Calculated properties

formula & case & theory & remark & (+1/0) charge transition level above the VBM of monoclinic ZrO₂ [eV] & thermodynamic transition level (+1/0) below the monoclinic ZrO₂ CBM [eV] & thermodynamic charge-state transition energy (+1/0) measured from the valence band top of amorphous SiO₂ [eV] & (+1/0) charge transition level below the CBM of amorphous SiO₂ [eV] & (0/-1) charge transition level above the VBM of monoclinic ZrO₂ [eV] & thermodynamic transition level (0/-1) below the monoclinic ZrO₂ CBM [eV] \\
\hline
oxygen at an interstitial site near the junction of monoclinic-phase ZrO₂(001) and amorphous SiO₂ & 3.6 Å into the monoclinic ZrO2 from interface 1, bonded to 1 O + 3 Zr at charge +2, bonded to 3 Zr at charge -2 & HSE06 hybrid DFT & one site in one model; a metastable level; the defect moves or rebonds away from this site; its depth differs with its charge; this method missed its lab check & 1.05 & 4.16 & 1.61 & 5.86 & 2.73 & 2.48 \\